Simulation summary

formula & symmetry & case & theory & remark & Bader charge of the C atom (defect charge +4) [e] & Bader charge of the C atom (defect charge +2) [e] & Bader charge of the C atom (defect charge +1) [e] \\
\hline
Zn2SnO4 & P4122 & C on Sn's site & r2SCAN & this charge state isn't settled & 2.32 & 2.32 & 2.32 \\